First-principles data

1. PdNiGeSi (space group No. 31), (010) surface plane, 16.6 Å film: GGA-PBE (remark: doubtful: it includes the strain energy of another functional's geometry) surface energy 1.3 J m-2
2. t-Te, (0001) surface plane, 9.9 Å film: r2SCAN+rVV10 (remark: doubtful: it includes the strain energy of another functional's geometry) surface energy 0.6 J m-2
3. tantalum niobium carbide (TaNbC2) (space group No. 123), (110) surface plane, 4.4 Å film: WC (remark: doubtful: it includes the strain energy of another functional's geometry) surface energy 1.9 J m-2
4. PdNi2 (space group P-3m1), (10-10) surface, 6.9 Å film: GGA-PBE surface energy 1.8 J m-2